1. CH4 adsorbed on bare C54-TiSi2(001), coverage 0.64 per nm², intact: r2SCAN+rVV10 (remark: not checked against measurements; the thin slab distorts; the surface is metastable, as it has a lower form) adsorption energy (negative if bound) -0.32 eV
2. BCl3 adsorption complex on clean Co(0001), intact molecule, surface coverage 1.19 nm^-2: rev-vdW-DF2 (remark: the same calculation in r2SCAN+rVV10 missed its lab check; at best metastable, as a reacted form is lower in r2SCAN+rVV10) adsorption energy (negative if bound) -1.28 eV
3. W(NtBu)2(NMe2)2 adsorbed on amorphous Al2O3 with 7.2 OH per nm², coverage 0.45 per nm², intact: rev-vdW-DF2//r2SCAN+rVV10 (remark: not checked against measurements; one small patch, and a learned potential made the glass; the surface is metastable, as it has a lower form; at best metastable, as a reacted form is lower in r2SCAN+rVV10) adsorption energy (negative if bound) -1.22 eV
4. HF adsorption on OH- and H-covered Si(100)-2×1, one OH and one H per dimer, all OH on the same side of the row, intact molecule, surface coverage 0.85 nm^-2: RPA+rSE@PBEsol//r2SCAN+rVV10 (remark: not checked against measurements) adsorption energy (negative if bound) -0.70 eV
5. H2S adsorbed on W(110), with half a layer of O in threefold hollows (2×1), coverage 0.88 per nm², intact: r2SCAN+rVV10 (remark: not checked against measurements; at best metastable, as a reacted form is lower in r2SCAN+rVV10) adsorption energy (negative if bound) -0.76 eV
6. B2H6 on hydroxyl-covered rutile SnO2 (110) with μ1-OH and bridging OH densities of 4.7 and 4.7 nm⁻², respectively, intact molecule, surface coverage 0.78 nm^-2: rev-vdW-DF2//r2SCAN+rVV10 (remark: not checked against measurements; depends on the slab's thickness) adsorption energy (negative if bound) -0.27 eV
7. HNMe2 adsorbed on bare Si0.5Ge0.5(100), with buckled dimers (p(2×2)), intact molecule, surface coverage 0.82 nm^-2: HSE06-D3//r2SCAN+rVV10 (remark: the same calculation in r2SCAN+rVV10 missed its lab check; one random arrangement of the alloy) adsorption energy (negative if bound) -2.01 eV
8. trisilylamine adsorbed on β-Si3N4(0001) with 6.0 F and 6.0 NH per nm², intact molecule, surface coverage 0.67 nm^-2: HSE06-D3//r2SCAN+rVV10 (remark: not checked against measurements) adsorption energy (negative if bound) -0.64 eV